Calculated properties

Ga4NbVP2O16 in I-4 by SG4 => electron effective mass m* 5.56 m0
Ga2Al2Te3Se3 in P1 by GGA-PBEsol => electron effective mass m* 0.21 m0
KSnFI2 in P21/m, 2D sheet, 1 layer by HISS => electron effective mass m* 0.36 m0
Ir4Sb4SeS3 in R3 by r2SCAN meta-GGA (remark: doubtful) => electron effective mass m* 0.98 m0
Mg2Al3InTe8 in Pm by MGGAC => electron effective mass m* 0.28 m0
ZrPtSe4 in C2/m by rev-vdW-DF2 (remark: doubtful) => electron effective mass m* 0.51 m0
K2PtI4 in P4/mmm by TPSS => electron effective mass m* 0.58 m0
Hf4S7Se in Cm, sheet, 2 layers by rVV10 (remark: doubtful) => electron effective mass m* 0.44 m0
Ra2PbTeO6 in Fm-3m by MS-B86bl => electron effective mass m* 0.36 m0
YLuH2O2S2 in Pm by GGA-PBEsol => electron effective mass m* 1.47 m0
ordered InSe0.75S0.25 in P2/m, 2D sheet, 2 layers by r2SCAN+D3(BJ) => electron effective mass m* 0.19 m0
SiSbSe3 in R-3 by PBEsol+D3 => electron effective mass m* 0.15 m0
Ba2Sr2SO3 in I4/mmm by SG4 => electron effective mass m* 0.47 m0
Ga3AlSeTe5 in Cm by r2SCAN+rVV10 (remark: doubtful) => electron effective mass m* 0.20 m0
Ca2Ge3O8 in C2/m by DFT-LDA => electron effective mass m* 0.38 m0
SrMg5S6 in C2/m by r2SCAN meta-GGA => electron effective mass m* 0.47 m0
ScInSi2O7 in Imma by GGA-PBEsol => electron effective mass m* 0.43 m0
Li2Al2Se3S in C2 by revTPSS => electron effective mass m* 0.40 m0
BeZnS2 in Pmc21 by HSE06 hybrid DFT => electron effective mass m* 0.38 m0
KAsH in P1 by r2SCAN meta-GGA => electron effective mass m* 0.43 m0
KSrSb in P63/mmc by GGA-PBEsol (remark: doubtful) => electron effective mass m* 0.30 m0
Hf2Te3SCl4 in Cm by rev-vdW-DF2 (remark: doubtful) => electron effective mass m* 0.35 m0
Ga4Al2PSb4As in P1 by GGA-PBEsol => electron effective mass m* 0.05 m0
Sn2NiF6 in P-3, 2D sheet, 1 layer by r2SCAN+rVV10 => electron effective mass m* 2.60 m0
NbVO5 in Pmn21 by SOGGA => electron effective mass m* 1.40 m0
Sn4Hg2SeS2Te3 in Pm by GGA-PBEsol (remark: doubtful: the gap is so narrow that the bands may be inverted) => electron effective mass m* 0.14 m0
Na4Lu4Se5S3 in Cm by r2SCAN meta-GGA => electron effective mass m* 0.48 m0
Mg2Hg2TeSe3 in Pm by GGA-PBEsol => electron effective mass m* 0.07 m0
ScAlInGaO6 in R3 by GGA-PBEsol => electron effective mass m* 0.34 m0
SrCaGe in F-43m by TASK => electron effective mass m* 0.51 m0
Li2MgZrSe3S in Pm by GGA-PBEsol => electron effective mass m* 0.31 m0
Ga2AlPAs2 in Imm2 by WC+SOC => electron effective mass m* 0.09 m0